Within r²SCAN, monoclinic W2V6La3SrNa4O24 [C2] (remark: the magnetic order is undecided) is found to have a net moment of 0.07 μB per atom.
cubic Ru3WB [Pm-3m] was studied in r²SCAN, where its shear modulus equals 173 GPa and its Young's modulus equals 437 GPa.